Computed values

Within PET-MAD-S 1.6 (machine-learned potential), BaRaTe6 in P-4 is found to have a G_Hill of 14.99 GPa, a Hill Young's modulus EH of 37.35 GPa, a highest zone-center phonon frequency of the computed cell of 156.6 1/cm, a formation energy referenced to the P-421m phases of RaTe3 and BaTe3 of -3.944 meV atom⁻¹, a Poisson's ratio (Voigt–Reuss–Hill average) of 0.246 and a longitudinal wave velocity of the polycrystalline aggregate of 2.664 km/s.
Within MACE-MPA-0 (machine-learned potential), Y2ScInN4 in Pmmm is found to have a G_Hill of 110.3 GPa, a Hill Young's modulus EH of 269.0 GPa, a Poisson's ratio (Voigt–Reuss–Hill average) of 0.219, a longitudinal wave velocity of the polycrystalline aggregate of 7.149 km/s, a polycrystalline shear wave velocity of 4.289 km/s and a θD from the mean sound velocity of 591.5 K.
Within PET-OMAD-S (machine-learned potential), NaIrSSe in R3m is found to have a G_Hill of 29.49 GPa, a Hill Young's modulus EH of 76.82 GPa, a second-order elastic constant C11 of 145.0 GPa, a second-order elastic constant C12 of 49.57 GPa, a second-order elastic constant C13 of 17.66 GPa and a second-order elastic constant C33 of 129.2 GPa.
Within PET-OMAD-S+D3(BJ) (machine-learned potential), MgCd4SeTe4 in R3m is found to have a G_Hill of 11.66 GPa, a Hill Young's modulus EH of 32.19 GPa, a second-order elastic constant C11 of 65.40 GPa, a second-order elastic constant C12 of 37.01 GPa, a second-order elastic constant C13 of 33.06 GPa and a second-order elastic constant C33 of 68.31 GPa.
KSrHgAs in F-43m was studied in PET-MAD-S 1.6 (machine-learned potential), where its G_Hill equals 16.66 GPa, its Hill Young's modulus EH equals 42.38 GPa, its second-order elastic constant C11 equals 55.94 GPa, its second-order elastic constant C12 equals 18.59 GPa, its second-order elastic constant C44 equals 15.43 GPa and its Poisson's ratio (Voigt–Reuss–Hill average) equals 0.272.
Within rev-vdW-DF2, LiNbOsPb in F-43m is found to have a G_Hill of 50.83 GPa, a Hill Young's modulus EH of 137.2 GPa, a second-order elastic constant C11 of 205.7 GPa, a second-order elastic constant C12 of 124.7 GPa and a second-order elastic constant C44 of 59.15 GPa.
Si3Ge2Sn in I-4m2 was studied in PET-MAD-S 1.6 (machine-learned potential), where its G_Hill equals 40.74 GPa, its Hill Young's modulus EH equals 102.6 GPa, its second-order elastic constant C11 equals 130.9 GPa, its second-order elastic constant C12 equals 33.09 GPa, its second-order elastic constant C13 equals 49.58 GPa and its second-order elastic constant C33 equals 111.5 GPa.
Within PET-OMAD-S (machine-learned potential), Al2CS in I-42d is found to have a G_Hill of 65.52 GPa, a Hill Young's modulus EH of 164.7 GPa, a second-order elastic constant C11 of 172.1 GPa, a second-order elastic constant C12 of 78.19 GPa, a second-order elastic constant C13 of 87.06 GPa and a second-order elastic constant C33 of 166.2 GPa.
Y2SbTe in R3m was studied in PET-MAD-S 1.6 (machine-learned potential), where its G_Hill equals 31.69 GPa, its Hill Young's modulus EH equals 80.50 GPa, its second-order elastic constant C11 equals 93.64 GPa, its second-order elastic constant C12 equals 33.75 GPa, its second-order elastic constant C13 equals 42.81 GPa and its second-order elastic constant C33 equals 101.4 GPa.
Sc4PdAg3 in P4/mmm was studied in MACE-MPA-0 (machine-learned potential), where its G_Hill equals 30.86 GPa, its Hill Young's modulus EH equals 81.38 GPa, its second-order elastic constant C11 equals 102.0 GPa, its second-order elastic constant C12 equals 61.34 GPa, its second-order elastic constant C13 equals 60.05 GPa and its second-order elastic constant C33 equals 105.9 GPa.
Within LDA, Y2SnS4 in C2/m is found to have a G_Hill of 25.51 GPa, a Hill Young's modulus EH of 66.19 GPa, a Poisson's ratio (Voigt–Reuss–Hill average) of 0.297, a longitudinal wave velocity of the polycrystalline aggregate of 4.670 km/s and a polycrystalline shear wave velocity of 2.509 km/s.
Within PET-MAD-S 1.6 (machine-learned potential), IrAlCu6 in P4/mmm is found to have a G_Hill of 55.57 GPa, a Hill Young's modulus EH of 149.0 GPa, a second-order elastic constant C11 of 200.2 GPa, a second-order elastic constant C12 of 115.9 GPa, a second-order elastic constant C13 of 147.8 GPa and a second-order elastic constant C33 of 178.3 GPa.